First-principles data

binary-encounter-Bethe (BEB) theory on G0W0 levels//ωB97X-D3(BJ) run on gaseous In(SH)3, name: tris(sulfanyl)indium (remark: not checked against measurements) finished: electron energy at the ionization cross section maximum = 64 eV
r²SCAN-D4/SMD//B3LYP-D4 run on aqueous oxidation of the Si-Si bond of SiF-Si at a corner of a ten-atom cage cut from silicon and capped with H, as on a (111) face (a cluster model of silicon) by peracetic acid with HF, multi-step oxidation pathway, 3 extra explicit waters, 1 mol L⁻¹ pre-associated etchant (remark: this method missed its lab check) finished: complexation free energy at 25 °C (reactant complex minus separated reactants) = 26.9 kJ/mol, ΔG‡(TS1) relative to separated reactants (Si–O formation + 3 H transfers, 25 °C) = 61.6 kJ/mol, free energy ΔG of the reaction intermediate referenced to infinitely separated reactants (adduct, 25 °C) = 56.4 kJ/mol, TS2 free energy at 25 °C referenced to infinitely separated reactants (Si-O bond making, Si-Si and O-O bond breaking, 2 H transfers) = 50.4 kJ/mol, Gibbs free energy change from the separated reactants to the product complex at 25 °C = -463.1 kJ/mol